At the r²SCAN level, a (10-1)-oriented Cs5CBr4 surface (P-1, No. 2) shows a surface formation energy of 0.16 J/m^2.
At the r2SCAN+rVV10 level, a (010)-oriented Mg4Si2O7(OH)2·H2O surface (Cm, No. 8) shows a surface formation energy of 1.20 J/m^2.
At the r²SCAN level, the (10-12) surface of HfTi2 (P6/mmm) shows a surface formation energy of 2.12 J/m^2.
At the r²SCAN level, a (001)-oriented V8GaC4 surface (C2/m, No. 12) shows a surface formation energy of 2.51 J/m^2.